First-principles data

B₄P₃N (P4̄3m) by SevenNet-l3i5 (machine-learned potential) → polycrystalline longitudinal sound velocity 10.29 km s⁻¹, shear sound speed (polycrystalline) 6.388 km s⁻¹, Θ_D (elastic) 967.6 K
RuTiO₄(100) surface (P4̄2₁m), 9.3-Å-thick slab by DFT-PBEsol → vacuum work function 6.4 eV